DFT results

## an O vacancy in amorphous In-Ga-Zn oxide (In:Ga:Zn = 10:1:1)
hybrid DFT (HSE06) results
remark: a learned potential made the glass; not checked against measurements; the RPA puts such levels lower in energy; leaves out sites that trap nothing; some of its traps are shallow in r2SCAN, and may ionise in a larger cell
standard deviation of the ε(+2/0) transition level across defect sites: 0.42 eV
site-to-site standard deviation of the +2/0 thermodynamic transition level, allowing any energy-lowering hop in each charge state: 0.32 eV
standard deviation among sites of the +2/0 charge transition level, both charge states confined to one site: 0.34 eV

## one N atom replacing one O atom in amorphous In-Ga-Zn oxide (In:Ga:Zn atomic ratio 3:2:1)
HSE06 (relaxed in HSE06) results
remark: a learned potential made the glass; not checked against measurements, and a related check on crystals missed
standard deviation of the ε(+1/-1) transition level across defect sites: 0.26 eV
standard deviation of the ε(+1/0) transition level across defect sites: 0.35 eV
standard deviation of the ε(0/-1) transition level across defect sites: 0.32 eV
intersite standard deviation of the height of the (+1/-1) level above the top of the valence band: 0.25 eV
intersite standard deviation of the height of the (+1/0) level above the top of the valence band: 0.33 eV
intersite standard deviation of the height of the (0/-1) level above the top of the valence band: 0.33 eV

## O_i in a-In-Ga-Zn-O (In:Ga:Zn = 2:3:1)
DFT (r2SCAN) results
remark: a learned potential made the glass; not checked against measurements, and a related check on crystals missed
standard deviation of the ε(0/-2) transition level across defect sites: 0.23 eV
intersite standard deviation of the height of the (0/-2) level above the top of the valence band: 0.25 eV

## H_i in amorphous In₂O₃
HSE06 (relaxed in HSE06) results
remark: a learned potential made the glass; not checked against measurements; the RPA puts such levels lower in energy
σ[ε(+1/-1)] over sites (q = -1: hydride only): 0.17 eV